[HISS] wurtzite GaN in P63mc, In on Ga's site next to a vacancy of Ga, net spin 2 μB at charge -1 and 1 μB at charge -2, in a metastable form at charge -2: mass-weighted lattice relaxation ΔQ between the -1 and -2 charge states = 1.73 amu^½ Å, max. atomic displacement, -1/-2 = 0.11 Å
[r2SCAN on r2SCAN+rVV10 geometries] hydroxylated monoclinic HfO2(-111) surface (2.3 terminal OH/nm², 2.3 bridging OH/nm²), surface O atom (bonded to 2 Hf, and to W of the adsorbate; 0.6 Å below the adsorbate-free surface's top heavy atom) beside intact adsorbed WCl6, adsorbed at a surface density of 0.76 × 10¹⁴ per cm² (remark: at best metastable, as a reacted form is lower; a bond of the surface opens): ground-state Bader charge of O = -1.13 e, O Bader charge (core-hole state, incl. hole charge) = -0.75 e